We ran vdW-DF-C09 on the (010) surface plane of tantalum pentoxide in Pmmn, orthorhombic (19.5 Å film) and found that its ionization energy is 5.54 eV.
When the (100) surface plane of ordered Zr0.5Ti0.5O2 in Pmn2_1, orthorhombic (3.9 Å film) is calculated with vdW-DF-C09, the ionization energy is 7.39 eV.
We ran DFT (PBE) on a (0001) film of MgTiO3 (about 9 Å thick) and found that its ionization energy is 5.89 eV.
When the (110) surface plane of Cd2Sn3O8 in C2/m, monoclinic (10.9 Å film) is calculated with SCAN, the ionization energy is 7.00 eV.